Calculated properties

HSE06+D3 gives O9 S1 W2 in #14 a calculated bandgap of 2.79 eV.
r2SCAN+rVV10 predicts that Ga1 Ge6 In11 Te36 in #1 (no spin) has a calculated bandgap of 0.91 eV.